Computed values

amorphous In-Ga-Zn oxide (In:Ga:Zn = 2:1:1), In atom (bonded to 6 O; 3.84 Å from the defect) at interstitial H (charge -1; as H on metal; nearest metals Ga at 1.6 Å, In at 2.1 Å, Ga at 2.9 Å, Ga at 3.3 Å and Ga at 3.7 Å) by DFT-r2SCAN (remark: such values missed their lab check, which had only other elements; a learned potential made the glass; usually not the lowest form at this charge; includes a lasting rearrangement of the glass; the sign means little, as η is near 1) → nuclear quadrupole interaction constant C_Q(¹¹⁵In) -108 MHz, EFG asymmetry parameter η 0.98
InGaZnO$_{4}$ (amorphous, low density, 5.53 g/cm³), In atom (bonded to 5 O; 4.00 Å from the defect) at an O vacancy holding one H (charge +1; as H on metal; the missing O was bonded to 1 Ga and 2 Zn; nearest metals Zn at 2.1 Å, Ga at 2.2 Å, Zn at 2.5 Å, Zn at 3.3 Å and Ga at 3.8 Å) by DFT-r2SCAN (remark: such values missed their lab check, which had only other elements; a learned potential made the glass; includes a lasting rearrangement of the glass) → nuclear quadrupole interaction constant C_Q(¹¹⁵In) -252 MHz, EFG asymmetry parameter η 0.33
amorphous In-Ga-Zn oxide (In:Ga:Zn = 1:1:4), In atom (bonded to 5 O; 3.93 Å from the defect) at interstitial H (charge -1; as H on metal; nearest metals Ga at 1.5 Å, Ga at 2.3 Å, Zn at 2.5 Å, Zn at 3.0 Å and Ga at 3.1 Å) by LAK on r2SCAN geometries (remark: such values missed their lab check, which had only other elements; a learned potential made the glass; usually not the lowest form at this charge) → nuclear quadrupole interaction constant C_Q(¹¹⁵In) 61 MHz
a-InGaZnO (In:Ga:Zn = 4:2:3), In atom (bonded to 6 O at 2.09 to 2.47 Å), defect-free, quenched sample 3 by LAK on r2SCAN geometries (remark: such values missed their lab check, which had only other elements; a learned potential made the glass) → nuclear quadrupole interaction constant C_Q(¹¹⁵In) -230 MHz